Computed values

compound, symmetry, case, method, remark, result
first transition state in the aqueous cleavage of the Si-O bond of Si(OH)2-O in the ring Si(OH)2O(SiH2O)3 (a cluster model of SiO2) by H3PO4, -, "3 further explicit waters, etchant at 1 mol/L, associative path; at this point: Si-O forms", ωB97M-V/SMD//B3LYP-D4, -, Wiberg bond index of the Si–O bond to the leaving group 0.66; q_IAO(central Si) 1.90 e; leaving-oxygen IAO charge -0.99 e; Si-O WBO (bond being formed) 0.23
2H-MoS2, "P6_3/mmc, no. 194", palladium at an interstitial site (Pd_i), r2SCAN+rVV10 with HSE06 band edges, a lower state may be missing; a further charge may be stable, single stable charge state of the dopant 0.00 e
dissociative electron attachment to gas-phase AlHI2 yielding I⁻ and AlHI, -, -, B2GP-PLYP-D3(BJ)//ωB97X-D3(BJ), not checked against measurements, thermodynamic threshold energy at 0 K 0.54 eV
"aqueous conversion of [Fe(NO3)(OH)(H2O)4]⁺ (octahedral, sextet, ligand bound by 1 O) to [Fe(NO3)(OH)(H2O)3]⁺ (octahedral, sextet, ligand bound by 2 O)", -, "balanced by liquid water; ligand, in any protonation state: nitrate", r2SCAN-D4/SMD//B3LYP-D4 with no outer waters, not checked against measurements; a structure keeps a stray imaginary mode, standard Gibbs free energy change at 25 °C -0.1 kJ mol⁻¹
AlRu, "Pm-3m, no. 221", "boron at an interstitial site (B_i), B2H6/H2 atmosphere at 1 bar per gas, in the absence of compound formation", r2SCAN+rVV10 on rescaled r2SCAN geometries, not checked against measurements, common logarithm of the equilibrium B-to-host atom ratio in solid solution at 100 °C -4.8
amorphous In-Ga-Zn oxide (In:Ga:Zn = 1:2:1), -, "Zn atom (neighbours O at 1.96, 2.00 and 2.00 Å; H at 1.64 Å; nearest metal Zn at 2.89 Å; 1.64 Å from the defect) at an O vacancy holding two H (charge 0; as two H on metals; the missing O was bonded to 1 Ga and 3 Zn; nearest metals Zn at 1.7 Å, Zn at 1.9 Å, Zn at 1.9 Å, Ga at 2.4 Å and In at 3.5 Å)", LAK on r2SCAN geometries, such values missed their lab check; a learned potential made the glass; includes a lasting rearrangement of the glass, ⁶⁷Zn quadrupolar coupling constant C_Q 17.3 MHz; EFG tensor asymmetry 0.82
Ta_W in free-standing monolayer 2H-WSe2 under 2% biaxial tensile strain, -, -, rev-vdW-DF2, not checked against measurements, zero-charge formation energy from bcc Ta and bcc W metals -0.71 eV
gaseous GeFCl, -, name: chlorofluorogermylene, PBE0-D3(BJ)//ωB97X-D3(BJ), -, IE_v 10.90 eV
the gas-phase dissociative ionization e⁻ + TiCl3(NC4H8) → TiCl2(NC4H8) + Cl⁺ + 2 e⁻, -, ligand: pyrrolidino, ωB97M-V//ωB97X-D3(BJ), not checked against measurements, thermodynamic threshold energy at 0 K 16.97 eV
a free-standing (011) film of 8 cation layers cut from polar orthorhombic (Pca21) Hf0.5Zr0.5O2, -, "polar axis c, Hf and Zr in alternate planes, at -1.5% biaxial strain, with 1 × (OH⁻ added on the positive face and H⁺ added on the negative face) per 36 Å² cell", one-shot HSE06 on r2SCAN+rVV10 orbitals and geometries, not checked against measurements; sensitive to the arrangement of H; the k-mesh can miss a band edge, "bulk-based EA of the positively polarized surface 2.18 eV; χ (bulk CBM, P⁻ surface) 1.26 eV"
brookite TiO2 with 6 Hf for Ti in 8 formula units, -, "one quasi-random cell, stress-free", r2SCAN+rVV10, this method missed its lab check; these methods wrongly put other TiO2 phases below rutile; the brookite cell's phonons weren't tested, energy with the rutile phase taken as zero 8.5 meV per formula unit
the gas-phase dissociative ionization e⁻ + PH2(OtBu) → PH2 + OtBu⁺ (rearranged) + 2 e⁻, -, -, CCSD(T)//ωB97X-D3(BJ), not checked against measurements, thermodynamic threshold energy at 0 K 9.31 eV
SiH3SiH2SiH2* → SiH2SiH2* + SiH3* on Ni/Si-terminated NiSi(111), -, -, rev-vdW-DF2, this method missed its lab check, activation barrier relative to the adsorbed reactant 0.53 eV
gaseous NiO2, -, name: nickel dioxide, B2GP-PLYP-D3(BJ)//ωB97X-D3(BJ), "the singlet is spin-contaminated, so the true gap may differ much; a ground state's spin is unsure", quintet-to-singlet electronic energy change 0.61 eV
"hydroxylated monoclinic ZrO2(-111), with 4.5 bridging OH per nm²", -, "reaction BuPO3H2 → O2P(OH)Bu* + H* (by O-H scission; BuPO3H2 = butylphosphonic acid), 1.33 nm² cell, gas at 10 Pa", transition-state theory on optB88-vdW//r2SCAN+rVV10, "r2SCAN+rVV10 missed its lab check on sticking probabilities; a lower path may exist; includes a rearrangement of the surface; the product can fall back, so it assumes a further step that takes 1 s; the product is barely a minimum", "log10 of the net turnover frequency in s⁻¹ at 150 °C, neglecting competing reactions -0.1; log10 of the net turnover frequency in s⁻¹ at 250 °C, neglecting competing reactions 0.0; log10 of the net turnover frequency in s⁻¹ at 350 °C, neglecting competing reactions 0.0; log10 of the net turnover frequency in s⁻¹ at 450 °C, neglecting competing reactions -0.1"
"Si0.5Ge0.5(100)-(2×1), with one H on each dimer atom", -, "etch step Cl2(g) → Cl (on a further Ge) + Cl (on a further Si), with the surface's Si-Ge parted (the first reaction of Cl2 near the Si-Ge dimer bond of (*Ge)2(*GeH)SiH), at a site where one Ge atom starts bonded to H at 1.54, Si at 2.40, Si at 2.41, Si at 2.44 Å, 1.22 nm² cell", RPBE//r2SCAN+rVV10, r2SCAN+rVV10 missed its lab check on barriers; another bond may react more easily; one random arrangement of the alloy, "Ea from the adsorbed state 0.34 eV; transition state energy with respect to the separated reactants 0.43 eV; activation barrier in the reverse direction 2.84 eV; overall barrier height, max(Ej − Ei) for state j after state i 0.43 eV"
CN adlayer on the Mo/Si-terminated (110) surface of tetragonal MoSi2, -, 1.25 nm² of surface per periodic cell, RPBE//rev-vdW-DF2, not checked against measurements; the surface itself rearranges, "integral formation energy per adsorbate at 11.2 nm⁻² coverage, vs. CH4(g), NH3(g) and H2(g) 3.64 eV; integral formation energy per adsorbate at 12.0 nm⁻² coverage, vs. CH4(g), NH3(g) and H2(g) 3.77 eV; integral formation energy per adsorbate at 12.8 nm⁻² coverage, vs. CH4(g), NH3(g) and H2(g) 3.88 eV"
the aqueous cleavage of the Si-Ge bond of SiH2(GeH3)-GeH3 (a cluster model of SiGe) by OH⁻ with N(CH3)4⁺, -, "3 further explicit waters, etchant at 1 mol/L, its parts already together, associative path", ωB97M-V/SMD//B3LYP-D4, this method missed its lab check; a structure keeps a stray imaginary mode; the vibrations don't confirm a saddle; ωB97M-V's barriers for Ge and SiGe are far above those from measured etch rates, "free energy of activation ΔG_act (25 °C, max. rise from reactants or any prior minimum) 46.9 kJ mol⁻¹; log10(k_Eyring/s⁻¹) per bond at 25 °C with 1 mol/L pre-associated etchant 4.6"
reaction Mo(PhMe)2(g) + 10 CH3OH(g) → Mo(s) + 10 CO(g) + 14 CH4(g), -, -, ωB97M(2) with measured sublimation enthalpies, the same calculation in ωB97M-V missed its lab check, reaction enthalpy at 298 K -3.80 eV
3-layer stack of H-MoTe2 in AbA BcB CbC stacking, -, "stacking written from the bottom layer up, anion sites capitalized", HSE06 on r2SCAN+rVV10 geometries, not checked against measurements, "absolute K-point VBM position (referenced to the vacuum above) -5.166 eV; layer-resolved VBM weight (layer 1, numbered bottom to top) 0.00 %; layer-resolved VBM weight (layer 2, numbered bottom to top) 50 %; layer-resolved VBM weight (layer 3, numbered bottom to top) 50 %; CBM at 0.60 of Γ→K vs. vacuum (top surface) -3.780 eV; fraction of the CBM state localized on layer 1 from the bottom 28 %"
RhCl(OH) → RhCl + OH (gas phase), -, -, r2SCAN-D4//ωB97X-D3(BJ), not checked against measurements, energy required to break the bond at T = 0 K 3.20 eV
an extra Cu atom in amorphous Na2Si2O5, -, "charge +1, Fermi level at mid-gap, mean over cells' lowest sites", PBEsol on r2SCAN geometries, not checked against measurements; a learned potential made the glass, solution energy relative to bulk Cu 1.06 eV; solution energy relative to an isolated Cu atom -3.01 eV
gaseous CH2I2, -, -, PBE0-D3(BJ), -, permanent electric dipole moment 1.16 D; orbital energy of the HOMO -7.37 eV; calculated ε_LUMO − ε_HOMO 5.45 eV; ZPVE 71.5 kJ mol⁻¹; standard molar entropy at 298 K 309 J/(mol K); harmonic vibrational frequency of the most intense IR band 1139 cm-1
"Si(100)-(2×1), with one H on each dimer atom", -, "Mo(CO)6 adsorbed, 1.18 nm² cell", HSE06-D3(BJ)//r2SCAN+rVV10, not checked against measurements, "energy of molecular adsorption, with negative values meaning bound -0.55 eV"
bare W(110), -, "reaction [C4H10O3P]H* + Hf(MeCp)2Me(OMe) → [C4H10O3P]Hf(MeCp)2(OMe)* + CH4 (Hf(MeCp)2Me(OMe) = methoxo(methyl)bis(methylcyclopentadienyl)hafnium) at a full inhibitor layer of butylphosphonic acid (bound by BuPO3H2 → PC4H10O3* + ½ H2; 5.4 per nm²), 1.48 nm² cell, gas at 10 Pa", transition-state theory on rev-vdW-DF2//r2SCAN+rVV10, "not checked against measurements; from a constrained structure, not a true saddle; with estimated vibrations", "Arrhenius activation energy at 250 °C, relative to the adsorbed state 5.18 eV; common logarithm of the forward reaction rate coefficient (per second, from the adsorbed state) at 250 °C -40.2; log10 of the probability of reaction per gas-surface collision at 250 °C -54.7"
amorphous InGaZnO4 of low density (5.24 g/cm³), -, "In atom (bonded to 5 O; 3.75 Å from the defect) at an O vacancy holding one H (charge -1; as H on metal; the missing O was bonded to 2 Ga and 1 Zn; nearest metals Ga at 1.7 Å, Ga at 1.8 Å, Zn at 3.1 Å, Zn at 3.3 Å and In at 3.4 Å)", HSE06 on r2SCAN geometries, "such values missed their lab check, which had only other elements; a learned potential made the glass; metals trap two of the electrons, and in HSE06 such forms are almost never as stable as charge +1", ¹¹⁵In NQCC (C_Q) 98 MHz
"1T-PtS2 (monolayer, free-standing), defect: S adatom", -, -, HSE06, depends on the cell's size; a hybrid suits the metal reservoir poorly; not checked against measurements, "charge-neutral formation energy, α-S reference 0.73 eV; E_f (q = 0, Pt-rich) 1.44 eV; E_f (q = 0, S-rich) 0.73 eV"
a-In–Ga–Zn–O with cation ratio In:Ga:Zn = 10:1:1, -, "O atom (bonded to 2 In, 1 Ga and 1 Zn at 1.87 to 2.43 Å), defect-free, melt-quenched sample 4", HSE06 on r2SCAN geometries, such values missed their lab check; a learned potential made the glass, C_Q(¹⁷O) 2.16 MHz
"C at the Ir/β-Si3N4 coincidence phase boundary, (111) plane of Ir against (0001) plane of β-Si3N4", -, "A = 1.60 nm² per solute, coincidence lattice of 25:3 surface meshes, azimuthal rotation 30°, Si3N4 strained by 3.2% and 3.2%", PBEsol, "the same calculation in r2SCAN missed its lab check; an idealized interface, with no sites tried inside the Si3N4", "change in Griffith work of interfacial separation per solute atom (Rice-Wang, negative if embrittling), solute on the iridium fracture surface 0.35 eV"
Pd2SnY, "Fm-3m, no. 225", r2SCAN-relaxed structure, r²SCAN, the lattice has imaginary phonons at 295 K in one or more functionals, ρ₀λ product (constant mean free path approximation) 14.3 ×10⁻¹⁶ Ω m²
CH3NCH2* → CH3NCH* + H* on Hf/N-terminated HfN(100), -, -, rev-vdW-DF2, this method missed its lab check; the program warned about an electronic state, activation barrier relative to the adsorbed reactant 0.70 eV; transition-state energy referenced to the vapor-phase reactant -1.27 eV
one Al atom on free-standing pristine monolayer InSe, -, -, RPBE on r2SCAN+rVV10 geometries, the same calculation in r2SCAN+rVV10 missed its lab check; may not be converged, "binding energy at the global-minimum site with respect to the free atom, positive if bound 0.90 eV; ΔETS for atom permeation, referenced to the gas-phase atom 0.05 eV"